[PBEsol] CaSc2Se4 (space group I422) (remark: doubtful: the cell is unstable against strain in DFT): C11 = 42.90 GPa, C12 = 21.43 GPa, C13 = 12.98 GPa, C33 = 117.4 GPa, C44 = -17.75 GPa
[LDA] Sn2ZrS2Se4 (space group P3m1, No. 156), uniaxial strain ∥ [0001]: +1.2%: mean atomic volume = 23 Å^3/atom
[PET-OMAD-S (machine-learned potential)] CdHgSTe (space group R3m, No. 160): formation energy = -0.3 eV atom⁻¹
[TASK] AlCd3ScO6 (space group R3m, No. 160), pressure: 8 GPa: calculated electronic band gap = 1.8 eV
[HSE06] K2TeBr4I2 (space group I4/m, No. 87): conduction-band effective mass = 0.64 mₑ
[LDA] BaSrTi2N4 (space group I-4): calculated electronic band gap = 2.0 eV
[r2SCAN+SOC] AgAl6 (space group C2/m): density of states N(E) averaged over approximately E_F ± 0.2 eV = 0.366 states/eV per atom
[PET-MAD-S 1.6 (machine-learned potential)] Ga2Pd2ScBa (space group P-3m1, No. 164): bulk modulus K = 64 GPa
[PBEsol] Cs2HfF6 (space group Fm-3m): mean high-frequency relative permittivity = 2.151, long-wavelength index of refraction (isotropic average) = 1.467, birefringence (n_e − n_o) = 0.000, frequency of the lowest Γ-point optical mode (negative values denote imaginary frequencies) = 14.83 cm-1
[PET-OMAD-S (machine-learned potential)] Cu2HgSiS4 (space group Pmn21): formation energy = -0.4 eV atom⁻¹
[r2SCAN] NiTa3 (space group Pm-3n, No. 223): frequency of the lowest Γ-point optical mode (negative values denote imaginary frequencies) = 91.35 cm-1
[DD-r2SCANH] AgYSSe (space group Cmm2, No. 35): calculated minimum direct energy gap = 2.119 eV